Simulation summary

Ca3Cu6As3SbP2 (space group P31m)
functional: GGA-PBEsol
energy of formation: -0.4 eV/atom

WMo2Al8 (space group C2/m)
functional: BLYP
remark: doubtful: it includes the strain energy of another functional's geometry
energy of formation: -0.2 eV/atom

V3Ru2 (space group P4/mmm)
functional: GGA-PBEsol
energy of formation: -0.3 eV/atom

LiMgRh2Zn2 (space group P1)
functional: PET-MAD-S 1.6 (machine-learned potential)
energy of formation: -0.4 eV/atom

AgAuCdO4 (space group P-1)
functional: MACE-MPA-0 (machine-learned potential)
energy of formation: -0.5 eV/atom

TiNb3Si2 (space group Fmm2)
functional: vdW-DF-cx
remark: doubtful: it includes the strain energy of another functional's geometry
energy of formation: -0.6 eV/atom

Ir2AgPt3Ni2Al8 (space group Amm2)
functional: r²SCAN
energy of formation: -0.8 eV/atom

Cu2HgSiSe2Te2 (space group Fmm2)
functional: GGA-PBEsol
energy of formation: -0.2 eV/atom